Computed values

compound & case & theory & remark & Cl 2p3/2 BE (vs. E_vac of the adsorbate-free surface, one-point calibration to experiment) [eV] \\
\hline
a-SiO₂ terminated by OSi(CH3)3 (2.1 nm⁻²) and OH (2.1 nm⁻²) & Cl atom (bonded to Si of the surface) of reacted BCl3 (split into CH3BCl2 (with CH3 from the slab, with no bond to the surface) and Cl (on Si)), surface coverage 0.69 nm⁻² & PBEsol ΔSCF on r2SCAN+rVV10 geometries & its lab check passed, but had no case like this; one small patch, and a learned potential made the glass; the surface is metastable, as it has a lower form; other products may be lower & 204.52 \\